| formula | symmetry | system | method | remark | activation energy for diffusion including vacancy formation in the molybdenum-rich limit [eV] | activation energy for diffusion including vacancy formation in the carbon-rich limit [eV] |
|---|---|---|---|---|---|---|
| dimolybdenum carbide (Mo2C) | Pbcn | vacancy-mediated indium diffusion, replacing molybdenum, paired with a molybdenum vacancy, axes a < c < b, rich limits from the pure elements or spontaneous vacancy formation, competing compounds not considered | optB86b-vdW on r2SCAN geometries | the same calculation in r2SCAN missed its lab check; diffusion in real samples may be far faster | 5.23 | 4.95 |